Simulation summary

r2SCAN meta-GGA predicts that Na₄UOS₄ (space group I4/m) has a ΔHf of -1.65 eV per atom.